formula; space group; case; method; remark; result
YbPd2Si; Pnma, #62; -; HSE06; -; computed band gap 0.0 eV
Ag6Al; C2/m, #12; Pt_Ag center (next to 11 Ag and 1 Al), on 1 of 24 sublattice sites; r²SCAN+SOC; -; DOS near E_F (about ±0.4 eV) 0.274 states/eV per atom
HfZr5TiN7; Cm; P substituting for N (site 2 of 7), 1 in 21; HSE06; doubtful: it includes the strain energy of another functional's geometry; energy of substitution 2.4 eV
HfTi3Mo4C8; P-1, #2; N_C center (site 2 of 3), on 1 of 24 sublattice sites; HSE06; doubtful: the cell isn't fully relaxed; DOS near E_F (about ±0.4 eV) 0.189 states/eV per atom
C2N2H5Cl; Cmc21, #36; -; HSE06+D3; -; computed lowest direct band-gap energy E_dir 6.643 eV
Zr2TiGa2; P4/mbm, #127; -; HSE06; -; total magnetic moment per atom 0.5 μ_B/atom
TaSiC2; P-4m2, #115; Zr_Ta center, on 1 of 8 sublattice sites; r²SCAN; -; DOS near E_F (about ±0.4 eV) 0.240 states/eV per atom
SrMgZnGa2 (100) surface; I-4m2, #119; thickness t = 6.5 Å; optB88-vdW; doubtful: it includes the strain energy of another functional's geometry; surface energy γ 1.1 J m⁻²
BaCaPt; P4/nmm; (100) surface, 4.7 Å film; r²SCAN+rVV10; -; surface energy γ 0.4 J m⁻²
6H-BaTiO3; -; Br_O center (site 1 of 2), on 1 of 18 sublattice sites; r²SCAN; -; "lattice constant a 5.800 Å; cell parameter along the c axis 14.33 Å; average distance from the impurity site to the 2 nearest atoms 2.777 Å; atomic volume change ΔΩ/Ω_0 5.438 %"
KTlI2; R-3m; Pb substituting for Tl, 1 in 7; HSE06; -; "computed largest spacing between adjacent energy levels near the Fermi level 2.741 eV; computed highest occupied to lowest unoccupied eigenvalue gap 0.845 eV; net magnetic moment of the simulation cell (spin only) 1 Bohr magnetons"
Fr2NaTlCl6; Fm-3m; Li substituting for Na, 1 in 4; r²SCANh; -; "computed largest spacing between adjacent energy levels near the Fermi level 3.087 eV; computed highest occupied to lowest unoccupied eigenvalue gap 2.987 eV"